According to r2SCAN on HSE06 geometries, Ga on P's site in zinc-blende InP in F-43m (charge +3, spin 1/2, about Cs symmetry, nucleus: P with 4 In at 2.56 to 2.59 Å, 3.21 Å from the atom with the most spin, mean of 2 alike) (remark: this charge is never the stable one) has a local spin population from Voronoi analysis of 0.086 electrons.